Within HSE, the Ti-vacancy pair (Ti_Si–V_C) in 4H-silicon carbide (4H polytype, charge +1, spin 1/2, on the hexagonal site of C and the quasi-cubic site of Si, about Cs symmetry, nucleus: C with 4 Si at 1.86 to 1.89 Å, 3.64 Å from the atom with the most spin, mean of 2 alike) is found to have a principal ¹³C hyperfine value (smallest in size) of 7.88 MHz, a principal ¹³C hyperfine value (middle in size) of 8.11 MHz, a principal ¹³C hyperfine value (largest in size) of 15.8 MHz and a core-polarization part of the isotropic ¹³C hyperfine coupling of -2.32 MHz.